DFT results

NaHgIn [P6₃/mmc]
functional: r2SCAN meta-GGA
heat of formation: -0.25 eV/atom

KSb₂O₃I [R3m]
functional: HSE06 hybrid DFT
calculated Eg: 3.32 eV

Ni₂OF₃ [Amm2]
functional: HSE06 hybrid DFT
maximum local magnetic moment: 1.82 Bohr magnetons
magnetization: 0.00 T
ferromagnetic stabilization energy relative to the lowest competing magnetic order: -16 meV per magnetic atom

LiAgB2O4 [P1]
functional: r2SCAN+rVV10
signed distance to the hull of all other phases (positive above): 53 meV per atom

NaLiMn₃S₄ [Fmm2]
functional: r2SCAN meta-GGA
mass per unit volume: 2.74 g/cm3
cohesive energy Ec: 3.89 eV/atom

CoFeSeS₃ [Pm], no spin
functional: r2SCAN meta-GGA
atomic volume: 14.5 Å³/atom

LaZnAl₃ [I4mm]
functional: r2SCAN meta-GGA
incompressibility: 77 GPa

Li₂SnF₆ (lithium hexafluorostannate) [P4₂/mnm]
functional: DFT (PBE)
calculated lowest direct bandgap: 5.02 eV

Pd₃TeSe₅ [P2₁]
functional: HSE06 hybrid DFT
calculated lowest direct bandgap: 1.15 eV

TlLuSe₂ [P6₃/mmc]
functional: r2SCAN+rVV10
heat of formation: -1.55 eV/atom

Ta₂Co₅Ir [P4/mmm]
functional: r2SCAN with spin-orbit coupling in second variation
μ_orb of the most magnetic atom (r2SCAN): 0.060 Bohr magnetons

Rb₂Pt₄Pb₃ [Fmmm]
functional: r2SCAN+rVV10
magnetic moment per atom: 0.00 μ_B/atom

ZrPtSi [Pnma], compare: mixture
functional: DFT (PBEsol)
PBEsol band gap: 0.00 eV

CsLiAu2 [Pmmn]
functional: HSE06 hybrid DFT
calculated lowest direct bandgap: 1.20 eV

Rb₂HfSb₂ [Ibam]
functional: DFT (PBE)
magnetic moment per atom: 0.00 μ_B/atom

Rb₂Ac₂SeS₃ [R3m]
functional: r2SCAN+rVV10
atomic volume: 33.3 Å³/atom

KFeBr4 [I41/a]
functional: r2SCAN+rVV10
atomic volume: 32.7 Å³/atom

NbGa₄ [Cm]
functional: r2SCAN meta-GGA
mass per unit volume: 7.24 g/cm3
signed distance to the hull of all other phases (positive above): 106 meV per atom
cohesive energy Ec: 3.73 eV/atom
density of states at the Fermi energy: 0.39 per eV per atom

HfNCl [R-3m]
functional: r2SCAN+D4
mass per unit volume: 7.35 g/cm3
signed distance to the hull of all other phases (positive above): -158 meV per atom

RbSm₂NiO₅ [Pnma]
functional: r2SCAN+U
remark: 4f moments left out; the magnetic order is undecided
maximum local magnetic moment: 0.99 Bohr magnetons
magnetization: 0.09 T
ferromagnetic stabilization energy relative to the lowest competing magnetic order: -0.1 meV per magnetic atom

Cd₃GaSb₃ [P2₁/c]
functional: r2SCAN+rVV10
heat of formation: -0.05 eV/atom

Ba₂Zn₂TiN₄ [P4₂/mcm]
functional: r2SCAN+rVV10
magnetic moment per atom: 0.00 μ_B/atom

Si (elemental silicon) [P4₁2₁2], start: HSE06
functional: GW (G0W0@HSE06)
calculated Eg: 2.00 eV
measured: Si (cubic, Fd-3m): band gap = 1.11 eV

CsLi2FeF6 [R-3m]
functional: r2SCAN+U
mass per unit volume: 3.65 g/cm3
signed distance to the hull of all other phases (positive above): 55 meV per atom